Simulation summary

HSE06 hybrid DFT predicts that an O vacancy with added S near the interface of SiO2 on the polar faces of 4H-SiC (0.9 Å into the amorphous SiO2 from interface 1, the Si face, (0001), of 4H-SiC against SiO2) (remark: one site in one model; one charge is only metastable; its rebonding leaves an atom further out short of a bond; this method missed its lab check) has a +2/+1 trap level above the valence band edge of 4H-SiC of -0.30 eV.